According to rev-vdW-DF2, solid Ta(C5H15N2Si)2(NHtBu)(NtBu) (C5H15N2Si has SMILES CN(C)[N-][Si](C)(C)C) (hypothetical molecular solid isotypic with the niobium analogue, ordered approximant of a disordered crystal, P21/c, Z(primitive) = 4) has a mean Ta-N bond length of 2.102 Å, a smallest intermolecular H–H separation of 2.13 Å, a shortest intermolecular d(C···H) of 2.80 Å and a smallest intermolecular C–C separation of 3.48 Å.